First-principles data

AlIn₂N₂Sb [P3m1]
functional: r2SCAN meta-GGA
formation energy: -0.20 eV/atom

Ti₆Si₂BC [C2/m]
functional: PET-OMat-S (machine-learned potential)
lowest optical phonon at the zone centre (negative if imaginary): 169.3 cm⁻¹

MnTaSe₅ [P2₁/m], [010] axis strained uniaxially by +0.75%
functional: rVV10
remark: not the ground state
computed band gap: 0.00 eV

AgKO₂ [C2/m]
functional: vdW-DF2
transverse speed of sound in a polycrystal: 2.085 km/s
elastic Debye temperature: 265.4 K

La₂GeBr₂ [P3̄m1]
functional: DFT-LDA
computed band gap: 0.19 eV

C₆F₈O₄ [P1̄], under 4.5 GPa pressure
functional: rVV10
lowest optical phonon at the zone centre (negative if imaginary): 77.29 cm⁻¹

AlGa₃N₃P [R3m], -1.5% equibiaxial strain in (0001), other strain components zero
functional: DFT (PBEsol)
energy relative to the unstrained cell: 7.340 meV/atom
mean in-plane stress, positive in tension: -6.022 GPa

MnCuO₂ [P1̄]
functional: HSEsol
net magnetic moment: 0.00 μB/atom

Sn₂OF₂ [P4₂/nmc]
functional: PBE0@PBE
computed smallest direct gap: 3.724 eV

Pb₆SSe₄Te [Cm], under 4.5 GPa pressure
functional: DFT (PBEsol)
computed smallest direct gap: 0.245 eV

V5C4N [R-3m]
functional: HSE06 hybrid DFT
formation energy: -0.65 eV/atom

MnPd3Ag4 [Immm], no spin
functional: DFT (PBEsol)
density of states within about 0.4 eV of the Fermi level: 1.180 states/eV per atom
energy relative to the ferromagnetic start: 1889 meV per Mn atom